Simulation summary

Calculations on HoNbGe in P4/nmm with r2SCAN meta-GGA yield a density ρ of 8.77 g/cm3, a decomposition energy ΔE_d (compound minus competing phases) of -37 meV per atom and a DOS at E_F of 0.35 per eV per atom.

With r2SCAN+rVV10, we obtain for trigonal GeSb₄Te₇ (without spin polarization) a density ρ of 6.35 g/cm3 and an atomization energy per atom of 2.85 eV/atom. In experiments on GeSb4Te7 (trigonal, P-3m1), the density is 6.503 g/cm³ (calculated from lattice parameters).

With r2SCAN meta-GGA, we obtain for triclinic TiFe₃Bi₃BaO₁₂ in P1 a density ρ of 7.16 g/cm3 and an atomization energy per atom of 5.03 eV/atom.

Calculations on Co4SnSb12 in Im-3 with r2SCAN+rVV10 yield a density ρ of 7.98 g/cm3, a decomposition energy ΔE_d (compound minus competing phases) of 71 meV per atom, an atomization energy per atom of 3.39 eV/atom and a DOS at E_F of 0.36 per eV per atom.

Calculations on tetragonal RbCsSe in P4/nmm with r2SCAN+rVV10 yield a density ρ of 3.99 g/cm3, a decomposition energy ΔE_d (compound minus competing phases) of 33 meV per atom and an atomization energy per atom of 2.72 eV/atom.

Calculations on Ta4Pd3Te16 in C2/m with r2SCAN+rVV10 yield a density ρ of 8.18 g/cm3, a decomposition energy ΔE_d (compound minus competing phases) of -2 meV per atom, an atomization energy per atom of 4.15 eV/atom and a DOS at E_F of 0.38 per eV per atom.

Calculations on monoclinic Ag₁₆Ca₇BSe₁₆ in Cm with r2SCANh yield a density ρ of 5.87 g/cm3 and a decomposition energy ΔE_d (compound minus competing phases) of 80 meV per atom.

With r2SCAN meta-GGA, we obtain for tetragonal NdNaO₂ in I4₁/amd a density ρ of 5.37 g/cm3 and a decomposition energy ΔE_d (compound minus competing phases) of -97 meV per atom.

Calculations on tetragonal Rh₅V₂Si in P4/mmm with r2SCAN meta-GGA yield a density ρ of 10.06 g/cm3, a decomposition energy ΔE_d (compound minus competing phases) of 88 meV per atom, an atomization energy per atom of 5.66 eV/atom and a DOS at E_F of 0.71 per eV per atom.

Calculations on Sr4SnO6 in R-3c with r2SCAN meta-GGA yield a density ρ of 5.51 g/cm3, a decomposition energy ΔE_d (compound minus competing phases) of 24 meV per atom and an atomization energy per atom of 5.22 eV/atom.

Calculations on orthorhombic MoZrSi in Pnma with r2SCAN meta-GGA yield a density ρ of 7.07 g/cm3, a decomposition energy ΔE_d (compound minus competing phases) of -61 meV per atom, an atomization energy per atom of 6.09 eV/atom and a DOS at E_F of 0.42 per eV per atom.

Calculations on cubic ordered In₁.₅Ga₀.₅O₃ in Ia3̄ (without spin polarization) with r2SCAN meta-GGA yield a density ρ of 6.91 g/cm3 and an atomization energy per atom of 4.58 eV/atom.

With vdW-DF-cx, we obtain for trigonal Ta₂Se in P3̄m1 a density ρ of 12.54 g/cm3, a decomposition energy ΔE_d (compound minus competing phases) of 302 meV per atom and a DOS at E_F of 0.50 per eV per atom.

With r2SCAN meta-GGA, we obtain for orthorhombic Zn₂ZrGe₂ in Cmcm a density ρ of 7.36 g/cm3, a decomposition energy ΔE_d (compound minus competing phases) of 28 meV per atom, an atomization energy per atom of 3.63 eV/atom and a DOS at E_F of 0.28 per eV per atom.

With r2SCAN meta-GGA, we obtain for triclinic Al₅Pd₆ in P1̄ (without spin polarization) a density ρ of 7.83 g/cm3, an atomization energy per atom of 4.66 eV/atom and a DOS at E_F of 0.342 per eV per atom.

With r2SCAN meta-GGA, we obtain for rhombohedral Ca₂PCl in R3̄m a density ρ of 2.40 g/cm3 and an atomization energy per atom of 4.15 eV/atom.

Calculations on orthorhombic Pa₂NdO₆ in Immm with HSE06 hybrid DFT yield a density ρ of 9.53 g/cm3 and a decomposition energy ΔE_d (compound minus competing phases) of 16 meV per atom.

Calculations on cubic ZrBa₆O₈ in Fm3̄m with r2SCAN meta-GGA yield a density ρ of 5.54 g/cm3, a decomposition energy ΔE_d (compound minus competing phases) of 57 meV per atom and an atomization energy per atom of 5.70 eV/atom.

With r2SCAN meta-GGA, we obtain for 6-MnP₄ in P1̄ a density ρ of 4.10 g/cm3, a decomposition energy ΔE_d (compound minus competing phases) of -70 meV per atom and an atomization energy per atom of 3.70 eV/atom. Experimentally, MnP4 (P-1) has a density of 4.07 g/cm³ (triclinic 6-layer (6L), 298 K, X-ray density).

Calculations on tetragonal Ba₇Sb₃O₂ in I4/mmm with r2SCAN meta-GGA yield a density ρ of 5.42 g/cm3, a decomposition energy ΔE_d (compound minus competing phases) of 27 meV per atom, an atomization energy per atom of 4.06 eV/atom and a DOS at E_F of 0.40 per eV per atom.

Calculations on TaMoN in P4/nmm with r2SCAN meta-GGA yield a density ρ of 13.06 g/cm3, a decomposition energy ΔE_d (compound minus competing phases) of 17 meV per atom, an atomization energy per atom of 6.98 eV/atom and a DOS at E_F of 0.24 per eV per atom.

Calculations on orthorhombic Y₃C in Immm with vdW-DF3-opt2 yield a density ρ of 4.67 g/cm3, a decomposition energy ΔE_d (compound minus competing phases) of 57 meV per atom and a DOS at E_F of 1.38 per eV per atom.

With r2SCAN+rVV10, we obtain for tetragonal AlLiTe₂ in I4̄2d a density ρ of 4.03 g/cm3, a decomposition energy ΔE_d (compound minus competing phases) of -56 meV per atom and an atomization energy per atom of 3.41 eV/atom.

Calculations on Cu11Mn13O32 in C2/m with r2SCAN+U yield a density ρ of 5.54 g/cm3, a decomposition energy ΔE_d (compound minus competing phases) of 20 meV per atom and a DOS at E_F of 0.02 per eV per atom.

Calculations on hexagonal Hf₅Ge₃B in P6₃/mcm (without spin polarization) with r2SCAN meta-GGA yield a density ρ of 12.00 g/cm3, an atomization energy per atom of 6.32 eV/atom and a DOS at E_F of 0.527 per eV per atom.

Calculations on orthorhombic Pd₄RbS₂ in Cmmm with r2SCAN meta-GGA yield a density ρ of 6.89 g/cm3, a decomposition energy ΔE_d (compound minus competing phases) of 36 meV per atom, an atomization energy per atom of 3.81 eV/atom and a DOS at E_F of 0.83 per eV per atom.

With r2SCAN meta-GGA, we obtain for hexagonal NbAs in P6̄m2 a density ρ of 7.92 g/cm3, a decomposition energy ΔE_d (compound minus competing phases) of 6 meV per atom, an atomization energy per atom of 5.44 eV/atom and a DOS at E_F of 0.18 per eV per atom. As measured, NbAs (tetragonal, I41md) has a density of 7.93 g/cm³.

With r2SCAN0, we obtain for rhombohedral NbPt₇Pd₈F₄₈ in R3̄ a density ρ of 6.27 g/cm3 and a decomposition energy ΔE_d (compound minus competing phases) of 28 meV per atom.

Calculations on orthorhombic HgNaAsO₄ in Cmcm with r2SCAN meta-GGA yield a density ρ of 6.24 g/cm3, a decomposition energy ΔE_d (compound minus competing phases) of -24 meV per atom and an atomization energy per atom of 3.58 eV/atom.

With r2SCAN+rVV10, we obtain for monoclinic CdCu₂GeTe₃S in Cm a density ρ of 5.85 g/cm3, a decomposition energy ΔE_d (compound minus competing phases) of 34 meV per atom and an atomization energy per atom of 3.29 eV/atom.

With r2SCAN0, we obtain for tetragonal ZnCa₁₁Sr₄O₁₆ in I4/mmm a density ρ of 4.04 g/cm3 and a decomposition energy ΔE_d (compound minus competing phases) of 82 meV per atom.

With r2SCAN meta-GGA, we obtain for monoclinic Mg₆SrSi₂ in C2/m a density ρ of 2.25 g/cm3, a decomposition energy ΔE_d (compound minus competing phases) of 102 meV per atom, an atomization energy per atom of 2.50 eV/atom and a DOS at E_F of 0.25 per eV per atom.